First-principles data

Within r2SCAN, the Li2SiSe2S(100) surface (space group Cmc21) is found to have an ionization potential of 5.8 eV.

O at infinite dilution in NaCl-type CeN was studied in r2SCAN, where its ΔH_sol(O on N site) equals -6.51 eV, its heat of solution of oxygen on the nitrogen sublattice at the solubility limit equals -0.01 eV and its relaxation volume of O on the N site equals -0.2 Å3.